Simulation summary

HfSnO4 in #13, temperature: 300, grain: 20 by Boltzmann equation in r2SCAN => mean lattice thermal conductivity at 300 K by the Boltzmann equation in r2SCAN 16.00 W/(m K), lattice thermal conductivity in its worst direction at 300 K by the Boltzmann equation in r2SCAN 13.01 W/(m K), ratio of the best direction's lattice thermal conductivity to the worst's at 300 K by the Boltzmann equation in r2SCAN 1.39, mean width of the phonons, as a share of their frequency, at 300 K by the Boltzmann equation in r2SCAN 1.07 %, share of the lattice thermal conductivity that is tunnelling between modes at 300 K by the Boltzmann equation in r2SCAN 1.96 %, mean lattice thermal conductivity in r2SCAN at 300 K in grains of 20 nm 5.32 W/(m K)
Mg2SeS in #166, temperature: 300 by Boltzmann equation in r2SCAN => mean lattice thermal conductivity at 300 K by the Boltzmann equation in r2SCAN 5.48 W/(m K), lattice thermal conductivity in its worst direction at 300 K by the Boltzmann equation in r2SCAN 5.41 W/(m K), ratio of the best direction's lattice thermal conductivity to the worst's at 300 K by the Boltzmann equation in r2SCAN 1.02, mean width of the phonons, as a share of their frequency, in r2SCAN at 300 K 2.3 %, share of the lattice thermal conductivity that is tunnelling between modes in r2SCAN at 300 K 3.73 %
SrAl2As2O7 in #167, temperature: 300 by Boltzmann equation in r2SCAN => mean lattice thermal conductivity at 300 K by the Boltzmann equation in r2SCAN 3.71 W/(m K), lattice thermal conductivity in its worst direction at 300 K by the Boltzmann equation in r2SCAN 2.48 W/(m K), ratio of the best direction's lattice thermal conductivity to the worst's at 300 K by the Boltzmann equation in r2SCAN 1.75, mean width of the phonons, as a share of their frequency, in r2SCAN at 300 K 1.8 %, share of the lattice thermal conductivity that is tunnelling between modes at 300 K by the Boltzmann equation in r2SCAN 8.00 %
CuHg2InSe4 in #121, temperature: 300 by Boltzmann equation in r2SCAN (remark: without scattering by electrons) => mean lattice thermal conductivity at 300 K by the Boltzmann equation in r2SCAN 1.22 W/(m K), lattice thermal conductivity in its worst direction at 300 K by the Boltzmann equation in r2SCAN 0.94 W/(m K), ratio of the best direction's lattice thermal conductivity to the worst's at 300 K by the Boltzmann equation in r2SCAN 1.46
YCuTe2 in P3m1, temperature: 300 by Boltzmann equation in r2SCAN+rVV10 => mean lattice thermal conductivity at 300 K by the Boltzmann equation in r2SCAN 4.14 W/(m K), lattice thermal conductivity in its worst direction at 300 K by the Boltzmann equation in r2SCAN 3.26 W/(m K), ratio of the best direction's lattice thermal conductivity to the worst's at 300 K by the Boltzmann equation in r2SCAN 1.41, mean width of the phonons, as a share of their frequency, at 300 K by the Boltzmann equation in r2SCAN 1.84 %, share of the lattice thermal conductivity that is tunnelling between modes at 300 K by the Boltzmann equation in r2SCAN 2.04 %
Cr2UO6 in #162, temperature: 300, grain: 20 by Boltzmann equation in r2SCAN (remark: without scattering by spins) => mean lattice thermal conductivity at 300 K by the Boltzmann equation in r2SCAN 23.49 W/(m K), lattice thermal conductivity in its worst direction at 300 K by the Boltzmann equation in r2SCAN 22.93 W/(m K), ratio of the best direction's lattice thermal conductivity to the worst's at 300 K by the Boltzmann equation in r2SCAN 1.07, mean lattice thermal conductivity in grains of 20 nm at 300 K by the Boltzmann equation in r2SCAN 6.65 W/(m K)
CuMg2InSe4 in #121, temperature: 300 by Boltzmann equation in r2SCAN+rVV10 => mean lattice thermal conductivity at 300 K by the Boltzmann equation in r2SCAN 6.58 W/(m K), lattice thermal conductivity in its worst direction at 300 K by the Boltzmann equation in r2SCAN 5.74 W/(m K), ratio of the best direction's lattice thermal conductivity to the worst's at 300 K by the Boltzmann equation in r2SCAN 1.22, mean width of the phonons, as a share of their frequency, at 300 K by the Boltzmann equation in r2SCAN 1.37 %, share of the lattice thermal conductivity that is tunnelling between modes at 300 K by the Boltzmann equation in r2SCAN 1.75 %
Cd3BeS4 in Pmn21, temperature: 300 by Boltzmann equation in r2SCAN+rVV10 => mean lattice thermal conductivity at 300 K by the Boltzmann equation in r2SCAN 5.30 W/(m K), lattice thermal conductivity in its worst direction at 300 K by the Boltzmann equation in r2SCAN 4.70 W/(m K), ratio of the best direction's lattice thermal conductivity to the worst's at 300 K by the Boltzmann equation in r2SCAN 1.21, mean width of the phonons, as a share of their frequency, at 300 K by the Boltzmann equation in r2SCAN 1.28 %, share of the lattice thermal conductivity that is tunnelling between modes at 300 K by the Boltzmann equation in r2SCAN 1.94 %
SrTh2Te5 in P21/c, temperature: 300 by Boltzmann equation in r2SCAN+rVV10 => mean lattice thermal conductivity at 300 K by the Boltzmann equation in r2SCAN 0.80 W/(m K), lattice thermal conductivity in r2SCAN with dispersion forces at 300 K in the worst direction 0.68 W/(m K), ratio of the lattice thermal conductivity in r2SCAN with dispersion forces at 300 K in the best direction to that in the worst 1.38, mean width of the phonons, as a share of their frequency, in r2SCAN with dispersion forces at 300 K 2.2 %, share of the lattice thermal conductivity that is tunnelling between modes at 300 K by the Boltzmann equation in r2SCAN 23.09 %
Ho5Pt2Te2 in #63, temperature: 300 by Boltzmann equation in r2SCAN (remark: without scattering by electrons; metallic, and in good metals electrons carry most of the heat; the lattice part leaves out scattering by electrons, so may be too high) => mean lattice thermal conductivity at 300 K by the Boltzmann equation in r2SCAN 1.07 W/(m K), lattice thermal conductivity in its worst direction at 300 K by the Boltzmann equation in r2SCAN 0.80 W/(m K), ratio of the best direction's lattice thermal conductivity to the worst's at 300 K by the Boltzmann equation in r2SCAN 1.76
GaAlSb2 in #115, temperature: 300, grain: 20 by Boltzmann equation in r2SCAN => mean lattice thermal conductivity at 300 K by the Boltzmann equation in r2SCAN 43.70 W/(m K), lattice thermal conductivity in its worst direction at 300 K by the Boltzmann equation in r2SCAN 40.58 W/(m K), ratio of the best direction's lattice thermal conductivity to the worst's at 300 K by the Boltzmann equation in r2SCAN 1.12, mean width of the phonons, as a share of their frequency, at 300 K by the Boltzmann equation in r2SCAN 0.41 %, share of the lattice thermal conductivity that is tunnelling between modes at 300 K by the Boltzmann equation in r2SCAN 0.07 %, mean lattice thermal conductivity in r2SCAN at 300 K in grains of 20 nm 4.04 W/(m K)
ilmenite-type MgGeO3 in #148, temperature: 300, grain: 20 by Boltzmann equation in r2SCAN+rVV10 => mean lattice thermal conductivity at 300 K by the Boltzmann equation in r2SCAN 18.18 W/(m K), lattice thermal conductivity in its worst direction at 300 K by the Boltzmann equation in r2SCAN 15.64 W/(m K), ratio of the best direction's lattice thermal conductivity to the worst's at 300 K by the Boltzmann equation in r2SCAN 1.24, mean width of the phonons, as a share of their frequency, at 300 K by the Boltzmann equation in r2SCAN 1.10 %, share of the lattice thermal conductivity that is tunnelling between modes at 300 K by the Boltzmann equation in r2SCAN 1.97 %, mean lattice thermal conductivity in r2SCAN with dispersion forces at 300 K in grains of 20 nm 5.841 W/(m K)
Cu2CdSiTe2S2 in #5 by Boltzmann equation in r2SCAN => mean lattice thermal conductivity at 300 K by the Boltzmann equation in r2SCAN 3.75 W/(m K), lattice thermal conductivity in its worst direction at 300 K by the Boltzmann equation in r2SCAN 3.47 W/(m K), ratio of the best direction's lattice thermal conductivity to the worst's at 300 K by the Boltzmann equation in r2SCAN 1.13, mean width of the phonons, as a share of their frequency, at 300 K by the Boltzmann equation in r2SCAN 2.76 %, share of the lattice thermal conductivity that is tunnelling between modes at 300 K by the Boltzmann equation in r2SCAN 1.93 %
Mg2SnGeN4 in Pc, temperature: 300 by Boltzmann equation in r2SCAN => mean lattice thermal conductivity at 300 K by the Boltzmann equation in r2SCAN 44.56 W/(m K), lattice thermal conductivity in its worst direction at 300 K by the Boltzmann equation in r2SCAN 42.61 W/(m K), ratio of the best direction's lattice thermal conductivity to the worst's at 300 K by the Boltzmann equation in r2SCAN 1.10, mean width of the phonons, as a share of their frequency, at 300 K by the Boltzmann equation in r2SCAN 0.41 %, share of the lattice thermal conductivity that is tunnelling between modes at 300 K by the Boltzmann equation in r2SCAN 0.28 %
Bi4CdSe7 in #11, temperature: 300 by Boltzmann equation in r2SCAN+rVV10 => mean lattice thermal conductivity at 300 K by the Boltzmann equation in r2SCAN 0.57 W/(m K), lattice thermal conductivity in its worst direction at 300 K by the Boltzmann equation in r2SCAN 0.34 W/(m K), ratio of the best direction's lattice thermal conductivity to the worst's at 300 K by the Boltzmann equation in r2SCAN 2.51, mean width of the phonons, as a share of their frequency, at 300 K by the Boltzmann equation in r2SCAN 7.58 %, share of the lattice thermal conductivity that is tunnelling between modes at 300 K by the Boltzmann equation in r2SCAN 48.36 %
Mg3HgTe4 in #160, temperature: 300 by Boltzmann equation in r2SCAN+rVV10 => mean lattice thermal conductivity at 300 K by the Boltzmann equation in r2SCAN 2.30 W/(m K), lattice thermal conductivity in its worst direction at 300 K by the Boltzmann equation in r2SCAN 1.30 W/(m K), ratio of the best direction's lattice thermal conductivity to the worst's at 300 K by the Boltzmann equation in r2SCAN 2.15, mean width of the phonons, as a share of their frequency, at 300 K by the Boltzmann equation in r2SCAN 3.12 %, share of the lattice thermal conductivity that is tunnelling between modes at 300 K by the Boltzmann equation in r2SCAN 4.52 %